With SevenNet-0 (machine-learned potential), we obtain for monoclinic ordered NiSi₀.₁₂₅Ge₀.₈₇₅ (Pm, monoclinic) a lowest optical phonon at the zone centre (negative if imaginary) of 52.52 cm⁻¹. Calculations on hcp Cu (P6₃/mmc, hexagonal) (+2.4% (11-20) biaxial strain) with PBE yield a lowest optical phonon at the zone centre (negative if imaginary) of 101.3 cm⁻¹. Calculations on orthorhombic ScB₆N₇ (Fmm2, orthorhombic) with PET-OMat-S+D3(BJ) (machine-learned potential) yield a lowest optical phonon at the zone centre (negative if imaginary) of -272.1 cm⁻¹. With LDA, we obtain for tetragonal ordered Al₀.₅Ga₀.₅P (P-4m2, tetragonal) (uniaxial [110] strain of -1.5%) a lowest optical phonon at the zone centre (negative if imaginary) of 115.4 cm⁻¹.